## Zr3PdZn2 in P4/mmm, neutral palladium monovacancy (V_Pd), 24-site supercell
r2SCAN results
average DOS within approximately ±0.4 eV of the Fermi level: 0.772 states/eV per atom

## AlSn4, film with its surfaces parallel to the (001) planes, ca. 13 Å thick
PBEsol results
remark: doubtful
average DOS within approximately ±0.2 eV of the Fermi level: 0.488 states/eV per atom

## TiBiO4 in Cmcm
PBEsol results
computed band-gap energy: 0.00 eV

## AuSn5P4(1 0 0) in I4/mmm, 5.9-Å-thick slab
HSEsol results
computed band-gap energy: 0.00 eV

## L12 TiPt3, lead substitutional on platinum (Pb_Pt), 1/24 substitution
PET-MAD-S 1.6 (machine-learned potential) results
substitution energy E_sub: 2.57 eV

## boron nitride in F-43m, neutral boron monovacancy (V_B), 54-atom host supercell, B-rich regime
r2SCAN results
energy of formation: 7.91 eV

## MgZr2Ti(1 1 0) in P4/mmm, 8.5-Å-thick slab
HSE06 results
electron work function: 3.73 eV

## η-Ti3N2, carbon substitutional on nitrogen (C_N), 1/14 substitution
PBEsol results
substitution energy E_sub: 1.93 eV

## InGaP2 in P3m1, neutral indium monovacancy (V_In), 36-site supercell
LDA results
remark: doubtful
total spin moment per cell: 0.247 μ_B
largest local spin magnetic moment μ_spin: 0.048 μ_B

## LaTeSe2O in P4/nmm
HSE06 results
average DOS within approximately ±0.2 eV of the Fermi level: 0.125 states/eV per atom

## Ti4TaAl5(1 1 0) in P4/mmm, 7.9-Å-thick slab
HSE06 results
remark: doubtful: it includes the strain energy of another functional's geometry
surface energy: 1.93 J m⁻²

## BaInGa2Ge in C2
MACE-MPA-0 (machine-learned potential) results
remark: doubtful: it relaxed to a cell whose proportions differ from the given one's by over 8%
B0: 41 GPa